When a (010)-oriented surface of monoclinic Ge1 Li2 O4 Zn1 [C2/m] (t_film = 7.3 Å) is calculated with HSE06@PBE, the theoretical minimum direct band gap is 4.084 eV.

When a (001)-oriented surface of orthorhombic C1 N2 Nb1 Ti2 [Immm] (t_film = 9.1 Å) is calculated with DFT-PBE, the surface energy per unit area is 2.4 J m-2.

We ran DFT-PBE on a (11-20)-oriented surface of rhombohedral ordered SnS0.4Se0.6 [R-3m] (t_film = 8.4 Å) and found that its CBM depth below vacuum is 3.7 eV.

When a (010)-oriented surface of triclinic Mg1 Si1 [P-1] (t_film = 5.8 Å) is calculated with DFT-PBEsol, the avg. NN distance rNN is 2.555 Å, the film thickness measured between the outermost atomic centers is 4.704 Å and the minimum interatomic distance is 2.408 Å.